Computed values

Crystal	Case	Functional	Remark	Result
bare TiN(100) surface	reaction SiH3(NSi2H6) → SiH2(NSi2H6)* + H*, supercell area 1.16 nm², p_gas = 10 Pa	transition-state theory on rev-vdW-DF2//r²SCAN+rVV10	this method missed its lab check on sticking probabilities; with estimated vibrations	Arrhenius activation energy of the reaction from the adsorbed state (250 °C) 0.97 eV; log10 of the rate constant of the reaction from the adsorbed state in s⁻¹ (250 °C) 4.3; log10 of the reverse rate constant in s⁻¹ (250 °C) 9.6; log10 of the reaction probability per collision (250 °C) -2.0
a-HfO2 with a surface OH coverage of 6.7 per nm²	reaction C5H13O3Si* + H2 → C5H14O3Si + H* at a full inhibitor layer of trimethoxy(propyl)silane (bound by Si(nPr)(OMe)3 + H* → SiC5H13O2* + CH4O; 2.5 per nm²), supercell area 1.19 nm², p_gas = 10 Pa	transition-state theory on HSE06-D3(BJ)//r²SCAN+rVV10	r2SCAN+rVV10 missed its lab check on layers' densities and losses; a higher saddle may lie on the way; an approximate top, which may be no true saddle; an unconfirmed saddle; one patch of a glass that a learned potential made; the reference surface relaxed to a lower form; the saddle may be that of another motion; with estimated vibrations	Arrhenius activation energy of the reaction from the adsorbed state (250 °C) 1.61 eV; log10 of the rate constant of the reaction from the adsorbed state in s⁻¹ (250 °C) -5.9; log10 of the reverse rate constant in s⁻¹ (250 °C) 12.5; log10 of the reaction probability per collision (250 °C) -19.0
hydroxylated α-cristobalite SiO2(101) (4.9 single silanols/nm²)	reaction OH* + BuSH → SBu* + H2O (BuSH = butanethiol), supercell area 1.63 nm², p_gas = 10 Pa	transition-state theory on r²SCAN+rVV10	this method missed its lab check on sticking probabilities	Arrhenius activation energy of the reaction from the adsorbed state (250 °C) 1.48 eV; log10 of the prefactor of the reaction from the adsorbed state in s⁻¹ (250 °C) 11.7; log10 of the rate constant of the reaction from the adsorbed state in s⁻¹ (250 °C) -2.5; log10 of the reverse rate constant in s⁻¹ (250 °C) 9.2; log10 of the reaction probability per collision (250 °C) -14.3
amorphous Si3N4 with 4.3 NH2 and 4.3 NH per nm²	reaction N-H* + Ru(EtCp)2 → N-Ru(EtCp)* + EtCpH (Ru(EtCp)2 = bis(ethylcyclopentadienyl)ruthenium) at a full inhibitor layer of dichlorodimethylsilane (bound by SiMe2Cl2 + H* → SiC2H6Cl* + HCl; 2.6 per nm²), 1.16 nm² cell, gas at 10 Pa	transition-state theory on optB88-vdW//r²SCAN+rVV10	not checked against measurements; a higher saddle may lie on the way; an unconfirmed saddle; its edge-sharing tetrahedra may be unusually reactive; one patch of a glass that a learned potential made; the slab has a lower form; with estimated vibrations	Arrhenius activation energy of the reaction from the adsorbed state (250 °C) 3.97 eV; log10 of the rate constant of the reaction from the adsorbed state in s⁻¹ (250 °C) -25.3; log10 of the reverse rate constant in s⁻¹ (250 °C) 11.1; log10 of the reaction probability per collision (250 °C) -34.0
clean (110) facet of W	reaction MoOF4 → MoF4* + O* at a full inhibitor layer of butanethiol (bound by BuSH → C4H9* + S* + ½ H2; 2.7 per nm²), supercell area 1.48 nm², p_gas = 10 Pa	transition-state theory on r²SCAN+rVV10	not checked against measurements; an unconfirmed saddle; the inhibitors move aside, over an unknown barrier; with estimated vibrations	Arrhenius activation energy of the reaction from the adsorbed state (400 °C) 0.73 eV; log10 of the prefactor of the reaction from the adsorbed state in s⁻¹ (400 °C) 13.2; log10 of the rate constant of the reaction from the adsorbed state in s⁻¹ (400 °C) 7.8; log10 of the reverse rate constant in s⁻¹ (400 °C) 9.5; log10 of the forward rate per site in s⁻¹, ignoring the reverse reaction (400 °C) 4.2
clean (0001) facet of Ru	reaction HCOOH → O2CH* + H* (by O-H scission), supercell area 1.01 nm², p_gas = 10 Pa	transition-state theory on r²SCAN+rVV10	this method missed its lab check on sticking probabilities; with estimated vibrations	Arrhenius activation energy of the reaction from the adsorbed state (250 °C) 0.18 eV; log10 of the prefactor of the reaction from the adsorbed state in s⁻¹ (250 °C) 13.4; log10 of the rate constant of the reaction from the adsorbed state in s⁻¹ (250 °C) 11.7; log10 of the reverse rate constant in s⁻¹ (250 °C) 0.5; log10 of the reaction probability per collision (250 °C) 0.0
a-Al2O3 with a surface OH coverage of 7.2 per nm²	reaction Mo(CO)6 → Mo(CO)5* + CO at a full inhibitor layer of 1,2,4-triazole (bound by triazole + OH* → C2H2N3* + H2O; 2.7 per nm²), less one molecule per cell,, supercell area 1.11 nm², p_gas = 10 Pa	transition-state theory on optB88-vdW//r²SCAN+rVV10	not checked against measurements; one patch of a glass that a learned potential made; the slab has a lower form; with estimated vibrations	Arrhenius activation energy of the reaction from the adsorbed state (250 °C) 1.17 eV; log10 of the rate constant of the reaction from the adsorbed state in s⁻¹ (250 °C) 1.0; log10 of the reverse rate constant in s⁻¹ (250 °C) 7.2; log10 of the rate constant of desorption of the gaseous product in s⁻¹ (250 °C) 12.5; log10 of the reaction probability per collision (250 °C) -9.2
clean (110) facet of Mo	reaction Mo(C6H6)2 → C12H11Mo* + H* (by C-H scission) at a full inhibitor layer of butanethiol (bound by BuSH → C4H9S* + ½ H2; 5.9 per nm²), less one molecule per cell,, supercell area 1.54 nm², p_gas = 10 Pa	transition-state theory on rev-vdW-DF2//r²SCAN+rVV10	not checked against measurements; a spectator ligand has slipped on or left its metal; with estimated vibrations	Arrhenius activation energy of the reaction from the adsorbed state (250 °C) 3.03 eV; log10 of the rate constant of the reaction from the adsorbed state in s⁻¹ (250 °C) -17.4; log10 of the reverse rate constant in s⁻¹ (250 °C) 3.4
2×1-reconstructed Si(100) with both atoms of each dimer terminated by one H apiece	reaction Ru(C6H6)(chd) → Ru(C6H6)* + chd (Ru(C6H6)(chd) = (benzene)(1,3-cyclohexadiene)ruthenium), supercell area 1.18 nm², p_gas = 10 Pa	transition-state theory on HSE06-D3(BJ)//r²SCAN+rVV10	r2SCAN+rVV10 missed its lab check on sticking probabilities; a lower path may exist; from a constrained structure, not a true saddle; the products lie above the transition state; with estimated vibrations	Arrhenius activation energy of the reaction from the adsorbed state (250 °C) 1.59 eV; log10 of the rate constant of the reaction from the adsorbed state in s⁻¹ (250 °C) -2.6; log10 of the reaction probability per collision (250 °C) -14.1
clean (111) facet of Cu	reaction [C4H6O2]H* + RuO4 → [C4H6O2]ORuO2(OH)* at a full inhibitor layer of butanoic acid (bound by nPrCOOH → C4H7O2* + ½ H2; 6.1 per nm²), supercell area 1.48 nm², p_gas = 10 Pa	transition-state theory on optB88-vdW//r²SCAN+rVV10	not checked against measurements; an unconfirmed saddle; the adsorbed precursor is ionized, so this holds only at about one per cell; with estimated vibrations	Arrhenius activation energy of the reaction from the adsorbed state (250 °C) 1.19 eV; log10 of the rate constant of the reaction from the adsorbed state in s⁻¹ (250 °C) 0.1
a-TiO2 with a surface OH coverage of 4.1 per nm²	reaction O-H* + Ru(chd)(CO)3 → O-Ru(CO)3(chd·H)* (Ru(chd)(CO)3 = tricarbonyl(1,3-cyclohexadiene)ruthenium), supercell area 1.46 nm², p_gas = 10 Pa	transition-state theory on HSE06-D3(BJ)//r²SCAN+rVV10	r2SCAN+rVV10 missed its lab check on sticking probabilities; one patch of a glass that a learned potential made	Arrhenius activation energy of the reaction from the adsorbed state (250 °C) 0.83 eV; log10 of the rate constant of the reaction from the adsorbed state in s⁻¹ (250 °C) 4.0; log10 of the reverse rate constant in s⁻¹ (250 °C) 5.9; log10 of the forward rate per site in s⁻¹, ignoring the reverse reaction (250 °C) -0.2
hydroxylated m-ZrO2(-111) surface (4.5 bridging OH/nm²)	reaction Ru(tmm)(CO)3 → Ru(tmm)(CO)2* + CO (Ru(tmm)(CO)3 = tricarbonyl(trimethylenemethane)ruthenium) at a full inhibitor layer of bis(dimethylamino)dimethylsilane (bound by SiMe2(NMe2)2 + H* → SiC4H12N* + C2H7N; 2.3 per nm²), less one molecule per cell,, supercell area 1.33 nm², p_gas = 10 Pa	transition-state theory on HSE06-D3(BJ)//r²SCAN+rVV10	not checked against measurements; an unconfirmed saddle; with estimated vibrations	Arrhenius activation energy of the reaction from the adsorbed state (250 °C) 1.66 eV; log10 of the rate constant of the reaction from the adsorbed state in s⁻¹ (250 °C) -2.9; log10 of the reverse rate constant in s⁻¹ (250 °C) 8.1; log10 of the reaction probability per collision (250 °C) -10.4